Calculated properties

Compound  Space group  System  Method  Remark  Result  expt.
ordered TiSi0.625Ge0.375  P2/m  +4.5% equibiaxial strain in (001)  DFT (PBEsol)  -  volume 15.3 Å³/atom  -
NiAg3  Pm-3m  cell parameters taken from PtAg3  EAM (force field)  -  VRH shear modulus G 39.91 GPa; Hill Young's modulus E_H 107.5 GPa; second-order elastic constant C11 146.8 GPa; second-order elastic constant C12 102.1 GPa; second-order elastic constant C44 58.76 GPa; ν (Hill average) 0.347  -
BaZn3Mn4O12  Im-3  -  PBE+U  -  lattice parameter a 7.505 Å  -
LiInS2  R3m  -  DFT (PBE)  -  hole eff. mass (directional harmonic avg.) 0.786 m0  -
ScCu2InO4  P-3m1  -1% equibiaxial strain in (0001)  DFT (PBE)  -  lattice parameter a 3.269 Å; cell parameter along the c axis 11.65 Å; calculated density 5.404 g/cm^3; nearest-neighbor distance averaged over all atoms 1.926 Å; shortest Cu–neighbor distance in the first coordination shell 1.840 Å; distance from copper to the furthest atom in its first coordination sphere 1.859 Å  -
SrTiNi2Zn  Amm2  -1% equibiaxial strain in (001)  PET-OMat-S (machine-learned potential)  -  volume 18.7 Å³/atom  -
LiFeNbO4  Imma  -  DFT (PBE)  -  density of states within about 0.4 eV of the Fermi energy 0.344 states/eV per atom; spin polarisation near the Fermi level -86.26 %; largest local spin magnetic moment μ_spin 3.570 μB  -
CuSbF2Br2  Pmn21  -  HSEsol  -  calculated bandgap 2.01 eV  -
trigonal Te  -  ε = -4.5% along [1-100], all other strain components zero  PBE+D3(BJ)  doubtful  E_strain 13.45 meV/atom  -
ordered Ga0.5Al0.5Sb  P-4m2  -  r2SCAN+rVV10  -  calculated direct gap E_g,dir 0.877 eV  -
ScSnSe2I  I-4m2  +2% uniaxial strain parallel to [001]  DFT-LDA  -  E_strain 2.396 meV/atom; applied uniaxial stress (σ > 0 for tension) 1.231 GPa  -
BaInAs  P3m1  -  HSE06@PBE  -  calculated bandgap 0.93 eV  -
SnSi2O6  C2  -1.5% equibiaxial strain in (001)  PET-OMAD-S (machine-learned potential)  -  E_strain 1.211 meV/atom; mean in-plane stress σ_∥ (positive = tensile) -0.905 GPa  -
K2PbSnH6  P4/mmm  -  PET-MAD-S 1.6 (machine-learned potential)  -  second-order elastic constant C44 7.86 GPa; ν (Hill average) 0.269; isotropic aggregate V_P 3.358 km/s; transverse wave speed c_T in a polycrystalline solid 1.888 km/s; elastic-constant Debye temperature T_D 241.9 K  -
MoP  P-6m2  -  DFT-LDA  -  density of states within about 0.2 eV of the Fermi energy 0.378 states/eV per atom; mean carrier speed at the Fermi energy 6.389 10⁵ m/s  -
SnGe2Se3  C2/m  -  PET-OMat-S (machine-learned potential)  -  volume 24.5 Å³/atom  -
SnGe2O6  C2  +1% equibiaxial strain in (010)  MACE-MPA-0 (machine-learned potential)  -  E_strain 0.642 meV/atom; mean in-plane stress σ_∥ (positive = tensile) 0.654 GPa  -
Co3Ge2  P-6m2  -  DFT-LDA  doubtful  enthalpy of formation -0.21 eV atom⁻¹  -
hexagonal diamond Si  P63/mmc  -  DFT (PBE)  -  incompressibility 89 GPa  Si (Fd-3m): bulk modulus 97.9 GPa (diamond anvil XRD)
CrMoN2  P-3m1  -1.2% biaxial strain in the (0001) plane  DFT (PBE)  doubtful  lattice parameter a 2.763 Å; cell parameter along the c axis 5.433 Å; calculated density 8.133 g/cm^3; nearest-neighbor distance averaged over all atoms 2.064 Å; shortest N–neighbor distance in the first coordination shell 2.032 Å; distance from nitrogen to the furthest atom in its first coordination sphere 2.161 Å  -
Sr2CuTl2O6  Cmce  -  DFT (PBEsol)  -  lattice parameter a 5.276 Å; b lattice parameter 22.51 Å; cell parameter along the c axis 5.311 Å; calculated density 7.829 g/cm^3; nearest-neighbor distance averaged over all atoms 2.103 Å; shortest Tl–neighbor distance in the first coordination shell 2.042 Å  -
NbWTe4  -  free-standing 2D crystal  r2SCAN meta-GGA  -  density of states within about 0.2 eV of the Fermi energy 0.572 states/eV per atom  -
TiCo  Pm-3m  +0.75% equibiaxial strain in (001)  PET-OMat-S (machine-learned potential)  -  E_strain 1.175 meV/atom; mean in-plane stress σ_∥ (positive = tensile) 1.852 GPa  -
CuScW2O8  C2/c  -  DFT (PBEsol)  -  enthalpy of formation -2.28 eV atom⁻¹  -
fluorite-type PtSn2  Fm-3m  -  AM05  -  density of states within about 0.2 eV of the Fermi energy 0.338 states/eV per atom; VRH shear modulus G 29.51 GPa; Hill Young's modulus E_H 81.07 GPa; second-order elastic constant C11 153.4 GPa; second-order elastic constant C12 83.36 GPa; second-order elastic constant C44 26.31 GPa  -
Ge2As2Te5  P3m1  -  rVV10  -  calculated bandgap 0.00 eV  -
Rb2CdHfSe4  P-6m2  -0.75% biaxial strain in the (0001) plane  PET-OMAD-S (machine-learned potential)  -  E_strain 0.607 meV/atom; mean in-plane stress σ_∥ (positive = tensile) -0.380 GPa  -
K2PO3F  Pnma  +1.2% uniaxial strain parallel to [100]  r2SCAN meta-GGA  doubtful  hole eff. mass (directional harmonic avg.) 3.460 m0  -
AlIn5N6  P-6m2  -  PBE+D3(BJ)  -  calculated density 5.008 g/cm^3; nearest-neighbor distance averaged over all atoms 2.031 Å; lattice parameter a 3.516 Å; cell parameter along the c axis 21.21 Å; average nearest-neighbor distance at the 3-coordinate In site 2.031 Å  -
MnAsO4F  Pnma  -  PBE+U  -  lattice parameter a 7.474 Å; b lattice parameter 6.369 Å; cell parameter along the c axis 7.682 Å  -
Cu5FeSe6  P3m1  -3% equibiaxial strain in (0001)  DFT (PBEsol)  -  lattice strain perpendicular to the (0001) planes 3.533 %  -
Nb3AsP2  C2  +1.6% biaxial strain in the (100) plane  r2SCAN meta-GGA  doubtful: the k-mesh, or the interpolation on it, may be too coarse  shortest As–neighbor distance in the first coordination shell 2.588 Å  -